Relaxed structures from a DFT study of B on Ga's site next to Fe on Ga's site in GaN (P63mc)

They can include metastable forms and reference structures, such as a clean host or a free molecule. Learned potentials proposed many of the starting structures, and made any amorphous part.

A periodic cell (BFeGa148N150, charge +1, net moment 4 μB), relaxed in DD-r2SCAN (18.4% exact exchange):
300
Lattice="15.8551 0 0 -7.9275 13.7309 0 0 0 15.4707" pbc="T T T"
Ga -0.008 1.827 0
Ga 3.161 1.823 0.004
Ga 6.332 1.816 0.011
Ga 9.507 1.826 0.002
Ga 12.679 1.826 0.001
Ga -1.593 4.574 0
Ga 1.572 4.573 0.004
Ga 4.732 4.563 0.017
Ga 11.097 4.568 0.002
Ga -0.007 7.323 0
Ga 3.153 7.323 0.01
Ga 1.583 10.069 0.003
Ga 4.75 10.066 0.002
Ga 7.921 10.071 0.002
Ga -6.348 12.812 -0.002
Ga -3.175 12.811 0
Ga -0.002 12.813 0.003
Ga 6.337 12.812 0
N -0.006 1.828 1.944
N 3.166 1.828 1.947
N 9.507 1.831 1.944
N 12.679 1.829 1.944
N -1.592 4.575 1.942
N 1.579 4.575 1.947
N 7.916 4.586 1.907
N 11.092 4.572 1.939
N -3.182 7.322 1.934
N -0.005 7.321 1.943
N 3.166 7.321 1.949
N 6.344 7.309 1.907
N 9.477 7.304 1.856
N -4.765 10.061 1.934
N -1.589 10.068 1.94
N 1.584 10.068 1.946
N 4.754 10.064 1.943
N 7.921 10.066 1.937
N -6.348 12.812 1.941
N -3.175 12.813 1.943
N -0.002 12.815 1.946
N 3.17 12.814 1.944
N 6.338 12.811 1.943
N 6.338 1.828 1.95
N 4.747 4.572 1.951
Ga 11.078 6.408 2.544
Ga 9.503 9.137 2.547
Ga 1.579 0.912 2.579
Ga 4.751 0.912 2.583
Ga 7.924 0.913 2.585
Ga 11.094 0.914 2.581
Ga 14.265 0.912 2.578
Ga -0.007 3.659 2.579
Ga 3.161 3.657 2.587
Ga 6.336 3.66 2.575
Ga 9.503 3.662 2.566
Ga 12.679 3.659 2.579
Ga -1.592 6.406 2.574
Ga 1.579 6.406 2.583
Ga 4.752 6.404 2.575
Ga 7.919 6.403 2.57
Ga 6.338 9.145 2.566
Ga -3.174 9.153 2.57
Ga -0.003 9.153 2.578
Ga 3.168 9.153 2.584
Ga -4.762 11.896 2.573
Ga -1.588 11.899 2.578
Ga 1.584 11.899 2.581
Ga 4.753 11.897 2.581
Ga 7.923 11.898 2.578
N 1.583 0.914 4.523
N 4.756 0.918 4.527
N 7.926 0.919 4.53
N 11.093 0.916 4.526
N 14.266 0.913 4.523
N -0.003 3.661 4.523
N 3.171 3.662 4.53
N 6.342 3.665 4.52
N 9.504 3.664 4.512
N 12.679 3.662 4.522
N -1.586 6.407 4.517
N 1.587 6.408 4.527
N 4.759 6.407 4.52
N 7.926 6.407 4.511
N 11.09 6.41 4.496
N 6.34 9.146 4.511
N 9.51 9.147 4.498
N -3.17 9.155 4.513
N 0.001 9.154 4.522
N 3.173 9.152 4.529
N -4.758 11.901 4.516
N -1.585 11.902 4.522
N 1.586 11.901 4.525
N 4.755 11.896 4.526
N 7.925 11.896 4.522
Ga 11.091 4.578 5.145
Ga -3.174 7.323 5.138
Ga 9.513 7.324 5.144
Ga -4.758 10.069 5.138
Ga 7.924 10.063 5.146
Ga -0.004 1.829 5.156
Ga 3.168 1.829 5.159
Ga 6.341 1.835 5.162
Ga 9.511 1.836 5.162
Ga 12.681 1.83 5.157
Ga -1.589 4.577 5.153
Ga 1.582 4.576 5.159
Ga 4.757 4.578 5.163
Ga 7.925 4.577 5.156
Ga 0 7.324 5.154
Ga 3.174 7.321 5.162
Ga 6.341 7.322 5.156
Ga -1.584 10.071 5.152
Ga 1.586 10.07 5.158
Ga 4.76 10.065 5.161
Ga -6.344 12.814 5.153
Ga -3.171 12.816 5.154
Ga 0 12.817 5.158
Ga 3.17 12.816 5.161
Ga 6.339 12.814 5.157
N -0.002 1.831 7.101
N 3.171 1.832 7.104
N 6.345 1.844 7.112
N 9.513 1.845 7.113
N 12.682 1.831 7.103
N -1.587 4.578 7.098
N 1.585 4.578 7.104
N 4.762 4.581 7.116
N 7.928 4.585 7.103
N 11.091 4.576 7.097
N -3.164 7.327 7.085
N 0.007 7.325 7.1
N 3.183 7.32 7.112
N 6.348 7.321 7.103
N 9.521 7.329 7.091
N -4.751 10.076 7.084
N -1.579 10.074 7.097
N 1.592 10.07 7.104
N 4.768 10.063 7.113
N 7.922 10.065 7.097
N -6.343 12.816 7.098
N -3.166 12.823 7.1
N 0.004 12.822 7.104
N 3.174 12.818 7.108
N 6.341 12.814 7.103
Ga 1.584 0.916 7.732
Ga 4.759 0.922 7.735
Ga 7.929 0.921 7.738
Ga 11.096 0.919 7.74
Ga 14.268 0.915 7.733
Ga -0.002 3.661 7.732
Ga 3.17 3.662 7.734
Ga 12.682 3.662 7.728
Ga -1.579 6.409 7.724
Ga 1.591 6.408 7.735
Ga 7.937 6.414 7.721
Ga 11.111 6.409 7.711
Ga -3.166 9.159 7.718
Ga 0.005 9.156 7.732
Ga 3.176 9.154 7.738
Ga 9.52 9.167 7.711
Ga -4.753 11.907 7.725
Ga -1.582 11.905 7.732
Ga 1.588 11.902 7.737
Ga 4.758 11.897 7.74
Ga 7.927 11.9 7.728
Ga 6.35 3.672 7.753
Ga 9.504 3.674 7.753
Ga 4.769 6.411 7.753
Ga 6.348 9.141 7.753
N 1.584 0.917 9.678
N 4.764 0.931 9.682
N 7.93 0.926 9.686
N 11.089 0.924 9.69
N 14.266 0.914 9.68
N -0.001 3.662 9.679
N 3.171 3.663 9.681
N 6.363 3.691 9.716
N 9.485 3.694 9.721
N 12.681 3.663 9.675
N -1.573 6.409 9.673
N 1.6 6.409 9.683
N 4.791 6.413 9.716
N 7.964 6.429 9.672
N 11.123 6.41 9.656
N 6.357 9.115 9.722
N -3.161 9.163 9.668
N 0.009 9.157 9.679
N 3.181 9.152 9.686
N 9.528 9.179 9.654
N -4.748 11.915 9.672
N -1.579 11.908 9.678
N 1.589 11.903 9.683
N 4.759 11.888 9.689
N 7.928 11.897 9.677
Ga 9.547 7.348 10.243
Ga -0.003 1.83 10.311
Ga 3.169 1.831 10.311
Ga 6.35 1.844 10.314
Ga 9.506 1.85 10.325
Ga 12.682 1.832 10.312
Ga -1.586 4.578 10.307
Ga 1.583 4.577 10.311
Ga 4.748 4.573 10.32
Ga 11.103 4.582 10.304
Ga -3.152 7.333 10.286
Ga 0.011 7.326 10.308
Ga 3.185 7.324 10.313
Ga -4.741 10.087 10.296
Ga -1.574 10.077 10.306
Ga 1.594 10.072 10.313
Ga 4.77 10.054 10.324
Ga 7.937 10.07 10.305
Ga -6.341 12.817 10.307
Ga -3.162 12.828 10.307
Ga 0.006 12.823 10.313
Ga 3.173 12.817 10.316
Ga 6.342 12.814 10.311
Ga 7.919 4.646 10.371
Ga 6.397 7.282 10.368
N 11.091 4.571 12.25
N -3.152 7.339 12.242
N 9.715 7.43 12.179
N -4.733 10.097 12.244
N -0.007 1.828 12.257
N 3.166 1.826 12.257
N 12.679 1.829 12.257
N 6.353 1.863 12.262
N 9.486 1.896 12.273
N -1.594 4.577 12.254
N 1.576 4.577 12.258
N 4.732 4.564 12.265
N 0.011 7.325 12.256
N 3.204 7.317 12.262
N 4.804 10.012 12.272
N -1.571 10.08 12.253
N 1.602 10.068 12.26
N 7.931 10.056 12.252
N -6.345 12.811 12.254
N -3.158 12.833 12.254
N 0.009 12.831 12.259
N 3.177 12.818 12.262
N 6.341 12.807 12.256
N 7.858 4.842 12.39
N 6.549 7.131 12.387
Ga 1.577 0.911 12.89
Ga 4.758 0.928 12.893
Ga 7.929 0.928 12.9
Ga 11.085 0.933 12.891
Ga 14.263 0.909 12.891
Ga 3.145 3.648 12.898
Ga -0.009 3.657 12.891
Ga 6.3 3.668 12.917
Ga 9.483 3.741 12.92
Ga 12.681 3.654 12.891
Ga -1.57 6.401 12.892
Ga 1.593 6.404 12.893
Ga 4.742 6.368 12.916
Fe 11.129 6.415 12.868
Ga 3.184 9.15 12.9
Ga 6.4 9.089 12.919
Ga -3.156 9.176 12.886
Ga 0.011 9.158 12.891
Ga 9.532 9.22 12.888
Ga -4.746 11.924 12.889
Ga -1.576 11.911 12.891
Ga 1.59 11.902 12.894
Ga 4.766 11.879 12.891
Ga 7.923 11.899 12.889
B 7.513 6.163 13.067
N 7.833 6.352 14.55
N 1.578 0.91 14.835
N 4.749 0.912 14.836
N 7.921 0.915 14.841
N 11.09 0.916 14.834
N 14.263 0.91 14.835
N 6.317 3.648 14.846
N -0.01 3.658 14.835
N 3.155 3.654 14.84
N 9.502 3.666 14.845
N 12.677 3.658 14.833
N -1.595 6.407 14.833
N 1.578 6.404 14.836
N 4.733 6.394 14.844
N 11.086 6.396 14.823
N 3.168 9.149 14.84
N 6.342 9.141 14.844
N 9.498 9.147 14.816
N -3.175 9.153 14.827
N -0.002 9.153 14.834
N -4.762 11.895 14.832
N -1.588 11.9 14.834
N 1.583 11.899 14.837
N 4.754 11.892 14.834
N 7.923 11.894 14.832
Ga 7.907 4.562 15.437
Ga 6.32 7.312 15.437
Ga 9.47 7.299 15.359
Ga -3.178 7.326 15.465
Ga -4.759 10.063 15.465
Ga -1.586 10.07 15.468
Ga 3.169 12.814 15.469

A periodic cell (BFeGa148N150, net moment 5 μB), relaxed in DD-r2SCAN (18.4% exact exchange):
300
Lattice="15.8551 0 0 -7.9275 13.7309 0 0 0 15.4707" pbc="T T T"
Ga -0.083 1.841 0.003
Ga 9.588 1.841 0.002
Ga 11.122 4.501 0.002
Ga 1.587 4.577 0.001
Ga 4.758 4.574 -0.001
Ga 7.93 4.574 0.001
Ga -3.173 7.316 0.002
Ga 3.17 7.325 -0.001
Ga 6.346 7.324 -0.001
Ga -4.76 10.071 0.001
Ga -1.585 10.071 0
Ga 4.757 10.072 0
Ga -6.358 12.823 0.002
Ga -3.173 12.817 0
Ga 0.012 12.823 0.002
Ga 3.218 12.869 0.003
Ga 6.29 12.872 0.002
N 12.678 1.825 1.673
N -0.008 1.833 1.94
N 3.165 1.829 1.942
N 6.344 1.829 1.942
N 9.516 1.833 1.939
N -1.584 4.572 1.945
N 1.587 4.577 1.944
N 4.757 4.575 1.945
N 7.926 4.577 1.944
N 11.097 4.57 1.939
N -3.172 7.323 1.944
N -0.002 7.323 1.942
N 3.17 7.323 1.944
N 6.343 7.323 1.944
N 9.516 7.32 1.942
N -4.758 10.07 1.945
N -1.587 10.07 1.944
N 1.586 10.073 1.943
N 4.756 10.067 1.944
N 7.926 10.073 1.942
N -6.345 12.816 1.944
N -3.173 12.815 1.944
N 0 12.816 1.944
N 3.175 12.815 1.94
N 6.335 12.817 1.939
Ga 11.128 0.931 2.506
Ga 14.233 0.933 2.504
Ga 12.681 3.619 2.501
Ga 1.576 0.916 2.572
Ga 4.755 0.916 2.574
Ga 7.933 0.916 2.572
Ga 0.004 3.661 2.575
Ga 3.171 3.66 2.578
Ga 6.342 3.66 2.578
Ga 9.51 3.661 2.575
Ga -1.588 6.405 2.573
Ga 1.584 6.408 2.578
Ga 4.757 6.407 2.577
Ga 7.929 6.407 2.577
Ga 11.102 6.4 2.572
Ga -3.172 9.154 2.578
Ga 0 9.155 2.575
Ga 3.17 9.154 2.578
Ga 6.342 9.154 2.578
Ga 9.512 9.153 2.574
Ga -4.759 11.901 2.578
Ga -1.586 11.901 2.578
Ga 1.588 11.905 2.574
Ga 4.755 11.897 2.575
Ga 7.922 11.905 2.573
N 1.581 0.915 4.518
N 4.755 0.916 4.521
N 7.93 0.915 4.518
N 11.113 0.923 4.471
N 14.252 0.924 4.47
N 12.683 3.642 4.468
N 0.002 3.661 4.517
N 3.17 3.661 4.523
N 6.342 3.661 4.523
N 9.511 3.661 4.517
N -1.588 6.406 4.519
N 1.584 6.407 4.523
N 4.756 6.407 4.523
N 7.928 6.407 4.523
N 11.1 6.404 4.518
N -3.172 9.153 4.524
N 0 9.154 4.522
N 3.17 9.154 4.523
N 6.341 9.154 4.523
N 9.511 9.153 4.521
N -4.759 11.901 4.524
N -1.586 11.901 4.523
N 1.586 11.903 4.519
N 4.756 11.898 4.517
N 7.924 11.902 4.518
Ga -0.012 1.828 5.135
Ga 9.522 1.828 5.135
Ga 12.683 1.83 5.144
Ga -1.594 4.568 5.131
Ga 11.105 4.568 5.134
Ga 3.173 12.825 5.135
Ga 6.337 12.825 5.135
Ga 3.167 1.829 5.155
Ga 6.343 1.829 5.155
Ga 1.584 4.576 5.158
Ga 4.756 4.576 5.156
Ga 7.929 4.575 5.157
Ga -3.172 7.321 5.155
Ga -0.002 7.322 5.156
Ga 3.17 7.323 5.156
Ga 6.342 7.323 5.156
Ga 9.515 7.321 5.155
Ga -4.758 10.069 5.156
Ga -1.586 10.069 5.156
Ga 1.585 10.072 5.156
Ga 4.756 10.07 5.157
Ga 7.926 10.071 5.155
Ga -6.346 12.816 5.155
Ga -3.172 12.816 5.156
Ga 0.001 12.816 5.155
N -0.006 1.829 7.086
N 3.168 1.829 7.102
N 6.343 1.829 7.102
N 9.516 1.829 7.086
N 12.683 1.83 7.088
N -1.59 4.573 7.084
N 1.581 4.575 7.104
N 4.756 4.576 7.102
N 7.93 4.575 7.104
N 11.101 4.573 7.085
N -3.172 7.321 7.102
N -0.003 7.322 7.102
N 3.17 7.323 7.102
N 6.342 7.323 7.102
N 9.514 7.322 7.102
N -4.758 10.069 7.102
N -1.586 10.069 7.102
N 1.585 10.071 7.102
N 4.756 10.072 7.103
N 7.927 10.071 7.102
N -6.345 12.816 7.102
N -3.172 12.816 7.102
N 0.001 12.816 7.102
N 3.171 12.819 7.086
N 6.34 12.819 7.085
Ga 1.578 0.917 7.734
Ga 4.755 0.915 7.736
Ga 7.932 0.917 7.734
Ga 11.097 0.915 7.726
Ga 14.268 0.915 7.726
Ga -0.008 3.658 7.731
Ga 3.169 3.66 7.735
Ga 6.342 3.66 7.735
Ga 9.519 3.657 7.732
Ga 12.684 3.661 7.726
Ga -1.587 6.401 7.733
Ga 1.584 6.407 7.735
Ga 4.756 6.407 7.735
Ga 7.928 6.407 7.735
Ga 11.099 6.401 7.733
Ga -3.172 9.153 7.735
Ga -0.001 9.154 7.736
Ga 3.17 9.155 7.735
Ga 6.342 9.155 7.735
Ga 9.512 9.153 7.736
Ga -4.759 11.901 7.735
Ga -1.585 11.901 7.735
Ga 1.589 11.904 7.733
Ga 4.756 11.907 7.731
Ga 7.922 11.903 7.733
N 1.577 0.919 9.683
N 4.755 0.916 9.683
N 7.934 0.919 9.683
N 11.098 0.915 9.669
N 14.268 0.915 9.669
N -0.009 3.658 9.685
N 3.169 3.66 9.681
N 6.342 3.66 9.681
N 9.519 3.657 9.684
N 12.683 3.661 9.67
N -1.587 6.399 9.683
N 1.584 6.407 9.68
N 4.756 6.407 9.681
N 7.929 6.407 9.681
N 11.098 6.399 9.683
N -3.172 9.152 9.681
N 0 9.154 9.682
N 3.17 9.155 9.681
N 6.342 9.155 9.681
N 9.511 9.153 9.683
N -4.759 11.901 9.681
N -1.585 11.901 9.681
N 1.591 11.904 9.683
N 4.756 11.907 9.684
N 7.92 11.904 9.683
Ga -0.013 1.826 10.326
Ga 3.166 1.83 10.316
Ga 6.344 1.829 10.316
Ga 9.523 1.826 10.327
Ga 12.683 1.829 10.295
Ga -1.596 4.569 10.328
Ga 1.581 4.575 10.31
Ga 4.756 4.576 10.313
Ga 7.931 4.574 10.311
Ga 11.107 4.568 10.327
Ga -3.172 7.32 10.313
Ga -0.002 7.321 10.314
Ga 3.17 7.323 10.313
Ga 6.342 7.323 10.313
Ga 9.515 7.32 10.316
Ga -4.758 10.069 10.314
Ga -1.586 10.069 10.315
Ga 1.586 10.073 10.315
Ga 4.756 10.073 10.311
Ga 7.926 10.072 10.316
Ga -6.346 12.817 10.315
Ga -3.172 12.816 10.315
Ga 0.002 12.817 10.314
Ga 3.172 12.826 10.326
Ga 6.339 12.826 10.327
N 12.682 1.827 12.221
N -0.027 1.822 12.281
N 3.162 1.828 12.264
N 6.347 1.827 12.264
N 9.537 1.822 12.281
N -1.607 4.561 12.286
N 1.582 4.576 12.256
N 4.756 4.575 12.259
N 7.931 4.574 12.257
N 11.117 4.559 12.282
N -3.173 7.322 12.258
N -0.004 7.321 12.261
N 3.17 7.324 12.259
N 6.343 7.323 12.259
N 9.519 7.318 12.264
N -4.758 10.07 12.26
N -1.587 10.07 12.26
N 1.586 10.077 12.263
N 4.756 10.073 12.257
N 7.926 10.076 12.263
N -6.347 12.817 12.26
N -3.173 12.816 12.26
N 0.002 12.817 12.26
N 3.176 12.839 12.28
N 6.335 12.839 12.281
Ga 1.569 0.916 12.898
Ga 4.755 0.916 12.894
Ga 7.94 0.915 12.898
Ga 11.144 0.94 12.945
Ga 14.22 0.941 12.944
Ga 12.68 3.602 12.945
Ga 0 3.66 12.892
Ga 3.168 3.661 12.892
Ga 6.344 3.66 12.892
Ga 9.514 3.659 12.895
Ga -1.592 6.403 12.894
Ga 1.584 6.407 12.892
Ga 4.757 6.407 12.893
Ga 7.929 6.405 12.892
Ga 11.105 6.394 12.897
Ga -3.173 9.153 12.893
Ga 0 9.156 12.894
Ga 3.171 9.156 12.892
Ga 6.341 9.155 12.892
Ga 9.512 9.153 12.894
Ga -4.761 11.902 12.892
Ga -1.585 11.902 12.893
Ga 1.592 11.912 12.897
Ga 4.755 11.901 12.895
Ga 7.919 11.911 12.898
N 1.531 0.923 14.844
N 4.754 0.92 14.84
N 7.976 0.924 14.843
N 0.014 3.656 14.831
N 3.171 3.661 14.836
N 6.345 3.66 14.836
N 9.51 3.659 14.835
N -1.598 6.39 14.837
N 1.584 6.407 14.836
N 4.757 6.407 14.838
N 7.931 6.404 14.836
N 11.119 6.357 14.843
N -3.175 9.152 14.838
N 0.006 9.16 14.839
N 3.172 9.157 14.836
N 6.341 9.156 14.836
N 9.509 9.151 14.84
N -4.767 11.906 14.838
N -1.58 11.906 14.839
N 1.617 11.94 14.842
N 4.755 11.897 14.834
N 7.893 11.939 14.843
N 11.318 1.033 14.923
N 14.038 1.041 14.921
N 12.663 3.372 14.921
Ga 3.148 1.83 15.468
Ga 6.36 1.829 15.468
B 12.671 1.822 15.469
Fe -1.621 4.512 15.459
Ga -0.006 7.317 15.468
Ga 9.524 7.305 15.468
Ga 1.596 10.089 15.469
Ga 7.918 10.086 15.468

A periodic cell (BFeGa148N150, charge -1, net moment 4 μB), relaxed in DD-r2SCAN (18.4% exact exchange):
300
Lattice="15.8551 0 0 -7.9275 13.7309 0 0 0 15.4707" pbc="T T T"
Ga 9.586 1.838 0
Ga 11.139 4.479 0.001
Ga 4.759 4.574 0
Ga 7.932 4.572 0.002
Ga 3.17 7.323 -0.001
Ga 6.35 7.323 0
Ga -4.759 10.072 0.001
Ga 1.599 10.091 -0.001
Ga 4.76 10.071 0.001
Ga -6.359 12.826 0.001
Ga -3.176 12.818 -0.001
Ga 0.01 12.821 0.002
Ga 3.215 12.862 0.005
Ga 6.291 12.88 -0.001
N 12.668 1.822 1.679
N -0.012 1.837 1.935
N 3.162 1.83 1.94
N 6.342 1.829 1.943
N 9.512 1.831 1.94
N 1.584 4.579 1.942
N 4.756 4.576 1.946
N 7.923 4.576 1.947
N 11.089 4.569 1.943
N -3.175 7.329 1.945
N -0.001 7.328 1.948
N 3.172 7.324 1.946
N 6.344 7.323 1.946
N 9.516 7.32 1.943
N -4.76 10.073 1.947
N -1.587 10.072 1.945
N 1.588 10.075 1.946
N 4.758 10.067 1.946
N 7.926 10.073 1.943
N -6.347 12.817 1.945
N -3.174 12.816 1.945
N -0.001 12.815 1.946
N 3.173 12.812 1.944
N 6.334 12.817 1.939
N -1.601 4.58 2.019
Ga 11.129 0.933 2.505
Ga 14.229 0.941 2.495
Ga 12.688 3.629 2.503
Ga 1.566 0.923 2.565
Ga 4.75 0.918 2.571
Ga 7.932 0.916 2.572
Ga -0.022 3.676 2.562
Ga 3.161 3.664 2.572
Ga 6.339 3.66 2.578
Ga 9.511 3.661 2.574
Ga -1.593 6.394 2.572
Ga 1.579 6.406 2.573
Ga 4.756 6.407 2.576
Ga 7.931 6.406 2.577
Ga 11.107 6.397 2.567
Ga -3.173 9.151 2.575
Ga 0 9.152 2.574
Ga 3.17 9.154 2.577
Ga 6.343 9.154 2.577
Ga 9.513 9.152 2.573
Ga -4.763 11.903 2.577
Ga -1.588 11.9 2.576
Ga 1.588 11.905 2.575
Ga 4.756 11.898 2.574
Ga 7.92 11.908 2.57
N 1.579 0.915 4.515
N 4.754 0.917 4.52
N 7.927 0.915 4.519
N 11.109 0.921 4.473
N 14.25 0.924 4.468
N 12.672 3.637 4.484
N 0.006 3.659 4.523
N 3.17 3.662 4.522
N 6.341 3.661 4.525
N 9.507 3.661 4.518
N -1.588 6.417 4.532
N 1.585 6.408 4.524
N 4.757 6.408 4.523
N 7.928 6.407 4.524
N 11.099 6.404 4.519
N -3.174 9.156 4.524
N 0 9.158 4.524
N 3.171 9.155 4.524
N 6.342 9.154 4.524
N 9.511 9.153 4.522
N -4.76 11.902 4.524
N -1.588 11.902 4.524
N 1.584 11.903 4.521
N 4.755 11.897 4.518
N 7.923 11.902 4.518
Ga -0.014 1.832 5.131
Ga 9.521 1.828 5.135
Ga 12.68 1.83 5.144
Ga -1.596 4.57 5.116
Ga 11.104 4.567 5.136
Ga 3.173 12.825 5.135
Ga 6.337 12.828 5.132
Ga 3.164 1.831 5.151
Ga 6.342 1.829 5.155
Ga 1.58 4.575 5.154
Ga 4.754 4.576 5.154
Ga 7.928 4.575 5.157
Ga -3.172 7.322 5.156
Ga -0.004 7.323 5.155
Ga 3.169 7.322 5.154
Ga 6.343 7.322 5.156
Ga 9.517 7.32 5.154
Ga -4.759 10.07 5.155
Ga -1.587 10.069 5.155
Ga 1.585 10.072 5.155
Ga 4.756 10.071 5.157
Ga 7.927 10.072 5.155
Ga -6.347 12.819 5.152
Ga -3.174 12.817 5.155
Ga -0.001 12.817 5.155
N -0.006 1.828 7.085
N 3.168 1.829 7.098
N 6.342 1.829 7.102
N 9.515 1.829 7.087
N 12.681 1.828 7.09
N -1.591 4.574 7.079
N 1.583 4.576 7.103
N 4.757 4.576 7.101
N 7.93 4.574 7.105
N 11.098 4.574 7.089
N -3.174 7.322 7.105
N -0.001 7.324 7.103
N 3.172 7.324 7.1
N 6.343 7.323 7.103
N 9.514 7.322 7.102
N -4.759 10.07 7.102
N -1.587 10.07 7.102
N 1.586 10.072 7.102
N 4.757 10.072 7.104
N 7.927 10.071 7.102
N -6.346 12.816 7.1
N -3.173 12.816 7.102
N 0 12.816 7.103
N 3.171 12.818 7.087
N 6.34 12.818 7.084
Ga 1.577 0.918 7.731
Ga 4.754 0.916 7.736
Ga 7.932 0.917 7.735
Ga 11.097 0.915 7.728
Ga 14.268 0.914 7.725
Ga -0.011 3.66 7.727
Ga 3.168 3.66 7.733
Ga 6.342 3.66 7.736
Ga 9.519 3.657 7.734
Ga 12.685 3.662 7.724
Ga -1.587 6.399 7.73
Ga 1.584 6.407 7.732
Ga 4.756 6.407 7.735
Ga 7.93 6.406 7.737
Ga 11.099 6.4 7.736
Ga -3.172 9.152 7.735
Ga -0.001 9.154 7.735
Ga 3.17 9.155 7.735
Ga 6.342 9.155 7.736
Ga 9.513 9.152 7.737
Ga -4.76 11.901 7.735
Ga -1.586 11.9 7.736
Ga 1.589 11.903 7.734
Ga 4.756 11.907 7.731
Ga 7.921 11.904 7.733
N 1.579 0.917 9.678
N 4.755 0.916 9.683
N 7.933 0.918 9.684
N 11.096 0.913 9.669
N 14.267 0.912 9.664
N -0.008 3.658 9.679
N 3.172 3.659 9.676
N 6.344 3.66 9.681
N 9.52 3.656 9.686
N 12.685 3.659 9.667
N -1.586 6.399 9.679
N 1.587 6.409 9.674
N 4.758 6.407 9.68
N 7.93 6.406 9.682
N 11.099 6.397 9.683
N -3.171 9.153 9.68
N 0.001 9.156 9.68
N 3.172 9.155 9.68
N 6.343 9.154 9.682
N 9.512 9.151 9.683
N -4.759 11.901 9.68
N -1.586 11.901 9.682
N 1.591 11.904 9.683
N 4.756 11.906 9.683
N 7.921 11.903 9.682
Ga -0.014 1.826 10.322
Ga 3.165 1.83 10.317
Ga 6.344 1.829 10.318
Ga 9.524 1.826 10.33
Ga 12.684 1.83 10.298
Ga -1.596 4.569 10.338
Ga 1.582 4.576 10.306
Ga 4.756 4.575 10.314
Ga 7.933 4.573 10.315
Ga 11.112 4.566 10.333
Ga -3.17 7.318 10.315
Ga -0.001 7.32 10.312
Ga 3.17 7.322 10.315
Ga 6.344 7.322 10.315
Ga 9.519 7.318 10.32
Ga -4.756 10.068 10.317
Ga -1.586 10.068 10.317
Ga 1.586 10.072 10.317
Ga 4.757 10.073 10.313
Ga 7.928 10.072 10.318
Ga -6.346 12.818 10.315
Ga -3.173 12.815 10.316
Ga 0.002 12.816 10.316
Ga 3.173 12.826 10.328
Ga 6.339 12.827 10.328
N 12.681 1.822 12.217
N 1.591 4.581 12.24
N 0.004 7.324 12.25
N -0.027 1.815 12.265
N 3.161 1.828 12.263
N 6.347 1.827 12.264
N 9.536 1.82 12.282
N -1.607 4.56 12.287
N 4.759 4.575 12.258
N 7.933 4.572 12.258
N 11.12 4.555 12.282
N -3.174 7.323 12.252
N 3.175 7.325 12.258
N 6.347 7.322 12.26
N 9.522 7.316 12.266
N -4.757 10.07 12.26
N -1.585 10.069 12.261
N 1.589 10.077 12.261
N 4.759 10.072 12.257
N 7.929 10.074 12.264
N -6.346 12.816 12.259
N -3.173 12.815 12.261
N 0.001 12.816 12.261
N 3.176 12.835 12.279
N 6.336 12.835 12.279
Ga 1.564 0.919 12.901
Ga 4.752 0.917 12.896
Ga 7.94 0.915 12.9
Ga 11.146 0.938 12.948
Ga 14.222 0.943 12.944
Ga 0.007 3.657 12.897
Ga 3.166 3.664 12.895
Ga 6.345 3.661 12.895
Ga 9.52 3.659 12.902
Ga -1.586 6.406 12.911
Ga 1.583 6.406 12.893
Ga 4.758 6.407 12.894
Ga 7.933 6.403 12.895
Ga 11.114 6.388 12.902
Ga -3.171 9.148 12.897
Ga 0.003 9.151 12.898
Ga 3.172 9.155 12.894
Ga 6.343 9.154 12.893
Ga 9.516 9.15 12.896
Ga -4.762 11.901 12.895
Ga -1.585 11.9 12.895
Ga 1.593 11.91 12.899
Ga 4.757 11.901 12.897
Ga 7.92 11.911 12.899
Ga 12.687 3.594 12.975
N 1.533 0.915 14.843
N 4.752 0.919 14.841
N 7.97 0.921 14.844
N 0.068 3.635 14.79
N 3.185 3.664 14.835
N 6.346 3.66 14.837
N 9.5 3.656 14.838
N 11.126 6.349 14.846
N 1.593 6.412 14.835
N 4.763 6.409 14.839
N 7.934 6.404 14.839
N -1.575 6.471 14.816
N 9.511 9.148 14.842
N -3.18 9.162 14.84
N 0.017 9.178 14.84
N 3.176 9.158 14.838
N 6.344 9.154 14.837
N -4.769 11.906 14.84
N -1.582 11.908 14.84
N 1.615 11.938 14.843
N 4.757 11.894 14.836
N 7.893 11.935 14.843
N 11.298 1.006 14.922
N 14.036 1.036 14.915
N 12.602 3.313 14.913
Fe -1.648 4.521 15.44
Ga 3.141 1.834 15.463
Ga 6.357 1.83 15.468
B 12.647 1.83 15.454
Ga -0.087 1.871 15.462
Ga 1.573 4.568 15.462
Ga -3.151 7.31 15.466
Ga -0.006 7.323 15.467
Ga 9.536 7.298 15.468
Ga -1.584 10.067 15.468
Ga 7.921 10.085 15.469
